Calculated properties

* Mn$_{4}$La$_{2}$Si$_{3}$H$_{2}$ (I4/mmm): DFT-r2SCAN mass density 5.16 g/cm³, E$_{compound}$ − E$_{competing}$ phases 64 meV atom⁻¹, cohesive energy E$_{c}$ 4.13 eV/atom, density of states at the Fermi level 0.08 per eV per atom
* β-potassium bismuth sulfide: HSE06+D3 magnetization M 0.00 μB/atom